- Al (No. 225), randomly distributed Zn_Al substitutional defects, N_defects/N_sites = 25.0/100: GGA-PBEsol shortest distance from Zn to the nearest Zn 2.74 Å, shortest distance from Zn to the nearest Al 2.73 Å, shortest distance from Al to the nearest Al 2.76 Å